First-principles data

[DFT (r2SCAN)] L12 PdCu3, Cu-site Bi (Bi_Cu), 1-in-24 replacement: DOS within ~0.4 eV of EF = 0.276 states/eV per atom
[DFT (LDA)] Ca2Pt7CuP3 (I-4m2), neutral native Cu interstitial (Cu_i), cell size N_atoms = 26: DOS within ~0.4 eV of EF = 0.415 states/eV per atom
[DFT (r2SCAN)] ScNiGa4 (P21/m), Ga-site In (In_Ga) (2-fold site), 1-in-16 replacement: DOS within ~0.4 eV of EF = 0.284 states/eV per atom
[vdW-DF-C09] Ti4IrAu (P4/mmm): DOS within ~0.4 eV of EF = 0.611 states/eV per atom
[DFT (LDA)] La4Zn3Ga (R-3m), La-site Y (Y_La) (next to 1 Ga and 7 Zn), 1-in-16 replacement: DOS within ~0.4 eV of EF = 0.895 states/eV per atom
[MS-B86bl] TaVAl (Imma): DOS within ~0.4 eV of EF = 0.794 states/eV per atom
[DFT (r2SCAN)] PuOsB4 (Cmmm), neutral Pu vacancy defect (Vac_Pu), cell size N_atoms = 24 (remark: not the ground state): DOS within ~0.4 eV of EF = 0.352 states/eV per atom, spin polarization around the Fermi energy = 52.04 %, cell spin magnetic moment = 13.31 μB, largest atomic spin magnetic moment = 4.544 μB
[DFT (LDA)] Mo2NiAl9 (P1): DOS within ~0.4 eV of EF = 0.465 states/eV per atom
[rVV10] NbPdCu4 (F-43m): DOS within ~0.4 eV of EF = 0.542 states/eV per atom
[DFT (PBEsol)] Fe12CoGe3 (Pm-3m), Ge-site Si (Si_Ge), 1-in-6 replacement: DOS within ~0.4 eV of EF = 1.036 states/eV per atom, spin polarization around the Fermi energy = -12.53 %, cell spin magnetic moment = 48.32 μB, largest atomic spin magnetic moment = 2.518 μB
[r²SCAN+SOC] Pd5S2 (P-1), neutral S vacancy defect (Vac_S), cell size N_atoms = 28: DOS within ~0.4 eV of EF = 0.581 states/eV per atom
[TASK] SmLu3S8 (P1): DOS within ~0.4 eV of EF = 0.266 states/eV per atom, spin polarization around the Fermi energy = 71.14 %, largest atomic spin magnetic moment = 5.136 μB
[HSE06+D3(BJ)] Hf2Ti2SSe7 (P3m1), neutral S-on-Se antisite (S_Se) (site 5 of 7), cell size N_atoms = 36: DOS within ~0.4 eV of EF = 0.060 states/eV per atom
[GAM] MoPd12Au3 (P4/mmm), neutral Pd vacancy defect (Vac_Pd) (site 5 of 5), cell size N_atoms = 32: DOS within ~0.4 eV of EF = 1.120 states/eV per atom
[r²SCAN+D3(BJ)] Ba3Sr2Sb3 (P63/mcm): DOS within ~0.4 eV of EF = 0.370 states/eV per atom
[hybrid DFT (HSE06)] Sc3Pd2Al3Si (P31m), neutral Pd-on-Sc antisite (Pd_Sc), cell size N_atoms = 54: DOS within ~0.4 eV of EF = 0.302 states/eV per atom
[hybrid DFT (HSE06)] Y3SeS2 (P-3m1), neutral Se vacancy defect (Vac_Se), cell size N_atoms = 24: DOS within ~0.4 eV of EF = 0.432 states/eV per atom
[r²SCAN+D3(BJ)] Pt4SSe7 (P3m1), neutral H interstitial, 36-atom cell: DOS within ~0.4 eV of EF = 0.176 states/eV per atom
[rev-vdW-DF2] MoP2 (Cmc21), Mo-site Ti (Ti_Mo), 1-in-12 replacement: DOS within ~0.4 eV of EF = 0.233 states/eV per atom
[DFT (r2SCAN)] Nb3VRh4In2 (Amm2) (remark: doubtful: the average over energy may be far from the value at the Fermi level itself, and can even change the other way): DOS within ~0.4 eV of EF = 0.788 states/eV per atom
[hybrid DFT (HSE06)] NbWTi4Si2C8 (Pm): DOS within ~0.4 eV of EF = 0.182 states/eV per atom
[rev-vdW-DF2] PtPd3Te8 (C2/m), Br substituting for Te (site 2 of 3), 1 in 24: DOS within ~0.4 eV of EF = 0.466 states/eV per atom
[LDA+SOC] Zr2Pt3Se10 (P-3m1), neutral Se-on-Pt antisite (Se_Pt) (site 2 of 2), cell size N_atoms = 45: DOS within ~0.4 eV of EF = 0.227 states/eV per atom
[DFT (PBEsol)] Ta5Nb3W8 (Cmm2), Ta-site Hf (Hf_Ta) (site 5 of 5), dopant: Hf, 10%: DOS within ~0.4 eV of EF = 0.779 states/eV per atom